Compound, Case, Theory, Remark, A_iso(¹⁷⁷Hf) [MHz], Axial part (A∥ − A_iso)/2 of the ¹⁷⁷Hf hyperfine tensor [MHz]
m-HfO2, "complex of substitutional N on the O site and substitutional Ca on the Hf site, charge +1, spin 1, on the O site with 3 Hf at a mean 2.08 Å, about C1 symmetry, nucleus: Hf with 7 O at 2.03 to 2.36 Å, 3.13 Å from the atom with the most spin", HSE, the isotropic part lacks core polarization, 12.5, 1.66